Calculations on rhombohedral Sn7Se5Te2 (space group R-3m) (applied [0001]–[1-100] shear of +1.12%) with DFT-r2SCAN yield a total energy per atom referenced to zero strain of 0.530 meV atom⁻¹ and a tangential stress of 0.524 GPa. With DFT-r2SCAN, we obtain for monoclinic HgCs2Se2 (space group C2/m) (biaxially strained by -1.2% in the (001) plane) a total energy per atom referenced to zero strain of 1.305 meV atom⁻¹. With DFT-r2SCAN, we obtain for orthorhombic Al3B4P5As2 (space group Imm2) (biaxially strained by +1.5% in the (010) plane) a total energy per atom referenced to zero strain of 6.201 meV atom⁻¹ and a half-trace of the in-plane stress tensor (compression negative) of 4.197 GPa. Calculations on PdCo2Sn4 (space group C2/m) (+1.6% biaxial strain in the (100) plane, other dimensions held) with MACE-MPA-0 (machine-learned potential) yield a total energy per atom referenced to zero strain of 6.817 meV atom⁻¹ and a half-trace of the in-plane stress tensor (compression negative) of 3.458 GPa.